DFT results

r²SCAN gives hexagonal Al3Au2O6 (#189) a site magnetic moment (max.) of 0.13 Bohr magnetons, a magnetisation μ0M of 0.02 T, an absolute DOS spin polarization at EF of 54 % and an E(lowest non-FM order) − E(FM) of 17 meV per magnetic atom.

r²SCAN gives VWNiPt3 (Pmm2) a site magnetic moment (max.) of 1.11 Bohr magnetons, a magnetisation μ0M of 0.00 T, an absolute DOS spin polarization at EF of 0.00 % and an E(lowest non-FM order) − E(FM) of -54 meV per magnetic atom.